Calculated properties

According to r2SCAN+rVV10, AsBrSr2 (space group #166) has a magnetic moment of 0.00 μ_B/atom. According to r2SCAN+U, Li2NiMnO4 (space group P1) has a magnetic moment of 0.38 μ_B/atom. At the r²SCAN level, NaO8Tl3W2 (space group #164) shows a magnetic moment of 0.00 μ_B/atom. According to HSEsol, cubic cesium titanium(IV) iodide has a magnetic moment of 0.00 μ_B/atom. According to r²SCAN, K2LiNbO4 (space group #36) has a magnetic moment of 0.00 μ_B/atom. According to GGA-PBE, GdRh3Si2 (space group #191) has a magnetic moment of 1.17 μ_B/atom. At the r²SCAN level, Cl6K2NiV (space group #14) shows a magnetic moment of 0.10 μ_B/atom. At the r²SCAN level, MgAl2Si2 (space group P-3m1) shows a magnetic moment of 0.00 μ_B/atom. At the r2SCAN+U level, Ni3O4Pd (space group #221) shows a magnetic moment of 0.00 μ_B/atom. At the GGA-PBE level, AuLaPtSn (space group #216) shows a magnetic moment of 0.00 μ_B/atom. At the r²SCAN level, AgGdIn (space group #189) shows a magnetic moment of 2.47 μ_B/atom. At the HSE level, rubidium hexafluorozirconate (space group #164) shows a magnetic moment of 0.00 μ_B/atom. At the r²SCAN level, Mg2HfZrN4 (space group Imma) shows a magnetic moment of 0.00 μ_B/atom. At the GGA-PBE level, HoPdSb (space group #186) (remark: 4f moments left out) shows a magnetic moment of 0.00 μ_B/atom. According to HSE, NaPS3 (space group Cc) has a magnetic moment of 0.00 μ_B/atom. At the r2SCAN+rVV10 level, bcc antimony shows a magnetic moment of 0.00 μ_B/atom.